First-principles data

* Tl2O [P63mc]: DFT-HSE06 calculated band gap 1.15 eV